MACE-MPA-0 (machine-learned potential) run on johachidolite CaAlB₃O₇, V_Al⁰, 48-atom supercell, elemental reference states finished: E_f = 11.48 eV
HSE06 run on PtPdNi₂Si₂ in P4mm, Ni_Pt⁰, 24-atom supercell, elemental reference states (remark: doubtful: it includes the strain energy of another functional's geometry) finished: E_f = 1.00 eV
HSE06 run on Sr₂Pt₄Ga₃Sn in P-4m2, Sn_Pt⁰ (site 3 of 3), 30-atom supercell, elemental reference states (remark: doubtful: it includes the strain energy of another functional's geometry) finished: E_f = 1.68 eV
PBEsol run on Si₆CGe₅ in C222, Geᵢ⁰, 24-atom supercell, elemental reference states finished: E_f = 2.47 eV
PET-OMat-S (machine-learned potential) run on GaAlSb2 in C222, neutral H interstitial, 24-atom cell, from the pure elements finished: E_f = 1.07 eV
rMS-RPBEl run on Th3P4-type Pa₃As₄, V_As⁰, 28-atom simulation cell, As-rich chemical potentials (remark: doubtful: it includes the strain energy of another functional's geometry) finished: E_f = 3.24 eV
WC run on KAgCO3 in Pcca, neutral C vacancy, 24-atom cell, from the pure elements (remark: doubtful: it includes the strain energy of another functional's geometry) finished: E_f = 7.59 eV
PET-OMat-S (machine-learned potential) run on cupric oxide (CuO) in P4₂/mmc, V_Cu⁰, 32-atom supercell at +1.5% equibiaxial strain parallel to (001), Cu-rich growth conditions finished: E_f = 1.34 eV